Compound & Space group & Case & Method & Result & experiment \\
\hline
MnAu$_3$Cu$_4$ & #51 & platinum substitutional on copper (site 1 of 2), 1 in 16 & r2SCAN & lattice constant a 8.930 Å; lattice constant b 5.604 Å; lattice constant c 4.606 Å; mean distance from the doped site to its 12 nearest neighbours 2.759 Å; change in volume per atom 1.003 % & - \\
ZnRhF$_6$ & #148 & antimony substitutional on rhodium, 1 in 4 & r2SCAN & lattice constant a 4.992 Å; lattice constant c 13.76 Å; mean distance from the doped site to its 6 nearest neighbours 1.893 Å; change in volume per atom 1.252 % & - \\
HgCd$_3$Te$_4$ & #8 & - & PBEsol & lattice constant a 7.955 Å; lattice constant b 4.603 Å; lattice constant c 15.23 Å; density 6.341 g/cm³; mean distance to the nearest neighbour 2.812 Å; mean distance from Cd to its 4 nearest neighbours 2.813 Å & - \\
Pt$_2$Te & #194 & - & r2SCAN & lattice constant a 3.919 Å; lattice constant c 8.826 Å & - \\
Y3Pd2Cu & P-3m1 & Fe substituting for Pd (site 3 of 3), 1 in 12 & r2SCAN & lattice constant a 4.932 Å; lattice constant c 12.10 Å; mean distance from the doped site to its 8 nearest neighbours 3.026 Å; change in volume per atom -0.034 % & - \\
MnNiN2 & I-42d & - & r2SCAN & lattice constant a 4.273 Å; lattice constant c 8.444 Å & - \\
SiC & #160 & - & rVV10 & lattice constant a 3.103 Å; lattice constant c 10.37 Å; density 2.311 g/cm³; mean distance to the nearest neighbour 1.792 Å; mean spacing of the layers 3.456 Å & SiC (α, P63mc): density = 3.2 g/cm³ (ceramic, sintered) \\
Ti$_3$Se$_5$ & #2 & - & r2SCAN & lattice constant a 6.238 Å; lattice constant b 7.043 Å; lattice constant c 8.665 Å & - \\
Y$_3$NiAlS$_7$ & #173 & phosphorus substitutional on sulfur (site 3 of 3), 1 in 14 & r2SCAN & lattice constant a 9.552 Å; lattice constant c 6.193 Å; mean distance from the doped site to its 5 nearest neighbours 2.639 Å; change in volume per atom 0.102 % & - \\
In8As5Sb3 & Pm & Ga substituting for In (site 8 of 8), 1 in 16 & r2SCAN & lattice constant a 6.239 Å; lattice constant b 4.418 Å; lattice constant c 17.71 Å; mean distance from the doped site to its 4 nearest neighbours 2.559 Å; change in volume per atom -1.300 % & - \\
SrNiSiN & #129 & - & r2SCAN & lattice constant a 3.773 Å; lattice constant c 8.704 Å; density 5.051 g/cm³; mean distance to the nearest neighbour 2.075 Å; shortest distance between two atoms 1.689 Å & - \\
AgBS2 & C2/c & - & r2SCAN & lattice constant a 7.570 Å; lattice constant b 9.081 Å; lattice constant c 5.206 Å; density 3.836 g/cm³; mean distance to the nearest neighbour 2.048 Å; β of the conventional cell 117.8 ° & - \\
LiBa$_2$RuO$_6$ & #225 & silver substitutional on lithium, 1 in 4 & r2SCAN & lattice constant a 8.128 Å; mean distance from the doped site to its 6 nearest neighbours 2.157 Å; change in volume per atom 2.490 % & - \\
ZnC2O4 & P21/c & Cd substituting for Zn, 1 in 4 & r2SCAN+D3(BJ) & lattice constant a 5.465 Å; lattice constant b 5.072 Å; lattice constant c 6.169 Å; mean distance from the doped site to its 6 nearest neighbours 2.277 Å; change in volume per atom 3.424 % & - \\
In$_3$GaAs$_4$ & #115 & - & r2SCAN & lattice constant a 4.239 Å; lattice constant c 24.04 Å & - \\
antifluorite Li$_2$S & - & - & r2SCAN & lattice constant a 5.683 Å; density 1.662 g/cm³; mean distance to the nearest neighbour 2.461 Å; shortest distance between two atoms 2.461 Å & a = 5.71 Å (fluorite, X-ray diffraction), density = 1.63 g/cm³ (fluorite, X-ray) \\
L12 Ni3Ge & Pm-3m & Ru substituting for Ge, 1 in 8 & r2SCAN & lattice constant a 3.541 Å; mean distance from the doped site to its 12 nearest neighbours 2.514 Å; change in volume per atom 0.705 % & - \\
Pb$_3$Hf$_2$SnO$_9$ & #156 & antimony substitutional on lead (site 3 of 3), 1 in 9 & r2SCAN & lattice constant a 5.842 Å; lattice constant c 7.223 Å; mean distance from the doped site to its 3 nearest neighbours 2.074 Å; change in volume per atom 0.319 % & - \\
TiSi$_3$C$_4$ & #156 & vanadium substitutional on titanium (site 1 of 2), 12.5% V & r2SCAN & lattice constant a 3.123 Å; lattice constant c 20.73 Å; mean distance from the doped site to its 4 nearest neighbours 1.917 Å; change in volume per atom -0.454 % & - \\
YSc2In3Te6 & C2/m & Tl substituting for In (site 2 of 2), 1 in 9 & r2SCAN & lattice constant a 7.472 Å; lattice constant b 12.88 Å; lattice constant c 8.340 Å; mean distance from the doped site to its 6 nearest neighbours 3.403 Å; change in volume per atom 0.354 % & - \\
LaNiCu$_2$ & #160 & - & r2SCAN & lattice constant a 4.150 Å; lattice constant c 14.43 Å & - \\
Hf$_6$RuGa$_2$ & #189 & cadmium substitutional on gallium, 1 in 6 & r2SCAN & lattice constant a 7.862 Å; lattice constant c 3.329 Å; mean distance from the doped site to its 11 nearest neighbours 3.053 Å; change in volume per atom 1.161 % & - \\
Zr$_4$Ag & #87 & - & PBEsol & lattice constant a 7.101 Å; lattice constant c 4.145 Å; density 7.513 g/cm³; mean distance to the nearest neighbour 3.000 Å; shortest distance between two atoms 2.978 Å & - \\
VCr$_2$AlB$_4$ & #47 & - & r2SCAN & lattice constant a 2.936 Å; lattice constant b 2.942 Å; lattice constant c 8.068 Å & - \\